First-principles data

- Sc4Ru7As6 (space group Im-3m): DFT-r2SCAN magnetisation 0.025 T, spin polarisation at Fermi level 23 %